With SOGGA, we obtain for Ga on the Cd site (Ga_Cd) in Y₂CdGe₂ (P4/mbm, tetragonal) (1 in 6) (remark: doubtful: it includes the strain energy of another functional's geometry) a substitution energy E_sub of -0.01 eV. Calculations on Sr₃SeTe₂ (Immm, orthorhombic) with r²SCAN (remark: doubtful) yield a me* of 0.38 m₀.